DFT results

Compound & Space group & Case & Method & Average volume per atom [Å³/atom] \\
\hline
orthorhombic MgZnHgTe$_{3}$ & #20 & - & PET-MAD-S 1.6 (machine-learned potential) & 32.4 \\
GeSc2Se2Te2 & I-4m2 & -1.6% biaxial strain in the (001) plane & DFT-PBE & 25.9 \\
SnGe3C4 & C2/m & - & GFN1-xTB (tight binding) & 13.3 \\
PbSi3 & Fmm2 & - & optB88-vdW & 27.1 \\